DFT results

| Crystal | Symmetry | Case | Theory | Remark | Electron affinity (EA) [eV] | observed |
|---|---|---|---|---|---|---|
| HfZrTiSe₆ (hafnium zirconium titanium selenide) | - | freestanding sheet | GGA-PBEsol | - | 5.31 | - |
| tetradymite-type Bi₂Se₂Te | - | freestanding sheet, thickness of 3 layers | HSE06@PBE | - | 4.61 | - |
| (100) Pb₅Se₄Te surface | C2/m | 6.3 Å thick | HSE06@PBE | - | 3.94 | - |
| BiSbS₃ | R3m | freestanding sheet, thickness of 3 layers | HSE | doubtful | 5.02 | - |
| MoSeTe | P3̄m1 | freestanding sheet, thickness of 4 layers | LDA | - | 4.69 | - |
| (112̄0) alpha-LiAlO₂ surface | - | 9.8 Å thick | GGA-PBE | - | 2.30 | - |
| (100) GeSi₃O₈ surface | Cmmm | 9.1 Å thick | GGA-PBE | - | 4.87 | - |
| GeSb₂Se₄ | R3m | freestanding sheet, 1-layer | rev-vdW-DF2 | doubtful | 5.75 | - |
| (100) SnGeO₄ surface | I4̄m2 | 5.8 Å thick | GGA-PBEsol | - | 5.18 | - |
| (112̄0) Zn₂SSe surface | R3m | 4.0 Å thick | revPBE+D3(BJ) | - | 3.18 | - |
| (100) Bi₂O₂Se surface | I4/mmm | 3.9 Å thick | GGA-PBEsol | - | 3.48 | - |
| CaI2 | Pnnm | (001) surface, 4.5 Å film | HSE06@PBE | - | 2.24 | - |
| BN | P6̄m2 | freestanding sheet, thickness of 3 layers | LDA | - | 1.87 | BN (cubic, F-43m): electron affinity = -0.3 eV |
| (112̄0) CdZnSSe surface | P3m1 | 4.0 Å thick | LDA | - | 3.43 | - |
| Sc2Sb2S3Te3 | - | sheet | GGA-PBE | doubtful | 4.78 | - |
| Na₂Te (sodium telluride) | - | (110) surface slab, ~8 Å thick | HSE06@PBE | - | 2.52 | - |
| In₂AlP₃ (indium aluminum phosphide) | Imm2 | (010) face, 6.1 Å thick | PBE+D3(BJ) | - | 4.51 | - |
| (112̄0) In₂PSb surface | P3m1 | 13.3 Å thick | GGA-PBE | - | 4.18 | - |
| (112̄0) Cd₂Hg₂SeTe₃ surface | R3m | 9.3 Å thick | GGA-PBE | - | 4.32 | - |
| Si3GeSn2 | Imm2 | (100) surface, 4.1 Å film, hydrogen-capped | GGA-PBEsol | - | 3.49 | - |
| (0001) hexagonal-diamond Ge surface | P6₃/mmc | 10.1 Å thick hydrogen-passivated film | GGA-PBEsol | - | 4.14 | - |
| Mg3Zn2O5 | Immm | (001) surface, 22.7 Å film | GGA-PBE | - | 4.43 | - |
| (010) In₃PAs₂ surface | Imm2 | 19.2 Å thick | HSE | - | 4.02 | - |
| (110) K₂ClBr surface | P4/mmm | 13.1 Å thick | HSE06@PBE | - | 1.30 | - |
| (100) CsCNS surface | Pnma | 7.9 Å thick | r²SCAN | - | 0.91 | - |
| (0001) hexagonal GeO₂ surface | - | 9.5 Å thick | GGA-PBE | - | 4.62 | - |
| (001) monoclinic Ga₂O₃ surface | - | 11.2 Å thick | LDA | - | 5.79 | Ga2O3 (C2/m): electron affinity = 4 eV (approximate) |
| LiO₄Br | - | sulfur incorporated on the bromine sublattice (S_Br) in a sheet, 1 out of 4 | GGA-PBEsol | - | 8.02 | - |
| MgSiAs₂ | - | (112̄0) surface slab, ≈10-Å-thick layer with the outermost As substituted by P, indices in the ordered crystal's lattice basis | GGA-PBE | - | 4.25 | - |
| PbSnO₂ (lead tin oxide) | P4mm | freestanding sheet, thickness of 3 layers | r²SCAN | doubtful | 5.52 | - |
| (112̄0) SiSn surface | P3m1 | 8.5 Å thick hydrogen-passivated film | GGA-PBE | - | 3.65 | - |
| WMoS4 | Cm | sheet, 1 layer | LDA | - | 4.27 | - |